Simulation summary

formula, system, theory, remark, result
"β-Si3N4 (0001) surface with NH2 and NH densities of 6.0 and 6.0 nm⁻², respectively", "reaction N-H* + N-SiCl3* → (N)2SiCl2* + HCl (later ligand exchange; following N-H* + SiCl4 → N-SiCl3* + HCl; the grafted Si is bonded to one NH of the surface), cell cross-section 1.50 nm² parallel to the surface", transition-state theory on HSE06-D3(BJ)//r²SCAN+rVV10, r2SCAN+rVV10 missed its lab check on barriers, log10 k (k in s⁻¹) at 100 °C -12.8; log10 k (k in s⁻¹) at 200 °C -7.6; log10 k (k in s⁻¹) at 300 °C -4.2; log10 k (k in s⁻¹) at 400 °C -1.8
gaseous RuMeF3, name: trifluoro(methyl)ruthenium, CCSD(T)//ωB97X-D3(BJ), not checked against measurements, E(neutral) − E(anion) at the anion's equilibrium geometry 3.93 eV
gas-phase bond fission of RuOBr4 yielding RuOBr3 + Br, -, ωB97M-V//ωB97X-D3(BJ), not checked against measurements, D_0 0.91 eV
bare Ru(0001), "reaction Ta(NMe2)5 → C10H29N5Ta* + H* (by C-H scission; Ta(NMe2)5 = pentakis(dimethylamido)tantalum) at a full inhibitor layer of aniline (bound by aniline → C6H6N* + ½ H2; 1.9 per nm²), 1.57 nm² cell", r²SCAN+rVV10, -, d(C–H) of the reacting pair at the TS 1.73 Å; d(H–Ru) of the reacting pair at the TS 2.02 Å; d(C–Ru) of the reacting pair at the TS 3.08 Å
α-cobalt metal, point defect Mo_{Co}, PBEsol, the same calculation in RPBE missed its lab check, "lowest principal elastic dipole moment (positive sign: defect expands the lattice) 3.5 eV; intermediate principal elastic dipole component (sign convention: positive = expansive) 5.3 eV; elastic dipole tensor, max. principal value (> 0 for expansion) 5.3 eV"
amorphous InGaZnO4 of low density (4.75 g/cm³), "In atom (bonded to 5 O at 2.06 to 2.19 Å), defect-free, quenched sample 4", HSE06 on r²SCAN geometries, "such values missed their lab check, which had only other elements; a learned potential made the glass", C_Q (e²qQ/h) of ¹¹⁵In 296 MHz
"bare Si0.5Ge0.5(100), with buckled dimers (p(2×2))", "etch step (*Ge)2(*SiBr)GeBr → (*Ge)2GeBr2 + *Si (Br moving from its neighbour; once the site has reacted with 1 Br2), simulation cell with a 1.22 nm² cross-section parallel to the surface", r²SCAN+rVV10, one random arrangement of the alloy; other bonds change too; the saddle covers only a later part of the step, zero-point-energy contribution to the activation barrier -0.02 eV
RP-phase Sr2TiO4, "(001) epitaxial film at a biaxial misfit strain of +0.5%, I4/mmm phase", r²SCAN+rVV10, not checked against measurements, effective coordination number (ECN) of titanium 6; maximum displacement of titanium atoms from their ideal sites 0.00 Å; maximum displacement of oxygen atoms from their ideal sites 0.04 Å